DFT results

Task: estimate the HSE06 on r²SCAN geometries result for an O atom (neighbours Ga at 1.87 Å (which has 4 O), In at 2.14 Å (6 O), In at 2.24 Å (5 O), In at 2.32 Å (4 O); 2.65 Å from the defect) at an O vacancy with one H 2.9 Å away (charge -1; as H on metal; the missing O was bonded to 2 In, 1 Ga and 1 Zn; the metals nearest to the vacant site are Ga at 1.6 Å, In at 1.9 Å, Zn at 2.3 Å, In at 2.3 Å and Zn at 3.0 Å) in amorphous oxide with a metal composition of In:Ga:Zn = 2:1:1 (remark: such values missed their lab check; a learned potential made the glass; it may ionize in a larger cell; metals trap two of the electrons, and in HSE06 such forms are almost never as stable as charge +1).
Answer: C_Q (e²qQ/h) of ¹⁷O -2.44 MHz and quadrupolar asymmetry 0.80

Task: estimate the PBEsol on HSE06 geometries result for the Y_Zr–La_Hf complex in ordered Hf0.5Zr0.5O2 (Pc, No. 7) (polar orthorhombic phase, Hf and Zr in alternate (001) planes, charge -1, spin 1/2, about C1 symmetry, nucleus: La with 8 O at 2.22 to 3.07 Å, part of the defect, 4.71 Å from the atom with the most spin) (remark: this charge is never the stable one; the defect's images may have set the spin's place).
Answer: spin-up minus spin-down electron count in the atom's Voronoi cell 0.013 electrons

Q: What does harmonic transition-state theory on rev-vdW-DF2 give for the surface reaction O3_ads → O2_ads + O_ads on Rh(211) with 7.5 × 10¹⁴ cm⁻² of preadsorbed O (cell cross-section 1.07 nm^2) (remark: this method missed its lab check on clean surfaces' barriers; the layer rearranges into a higher form than its reference, and a lower one may exist; any barrier to entering the layer is left out; no saddle, as the path falls straight to the products)?
A: The log10 γ (reaction probability per gas-phase collision with the surface, no blocking by the layer, 300 °C) is 0.0.

Q: What does PBEsol on HSE06 geometries give for the Zn_Al–Ca_Al complex in 2H-aluminium nitride (q = +1, S = 3/2, approximate Cs symmetry) (remark: a state with opposed spins is lower; the ground state is unsure)?
A: The net unpaired spin on all aluminum atoms combined is 0.05 electrons, the net unpaired spin on all calcium atoms combined is 0.10 electrons, the net unpaired spin on all nitrogen atoms combined is 2.78 electrons and the net unpaired spin on all zinc atoms combined is 0.07 electrons.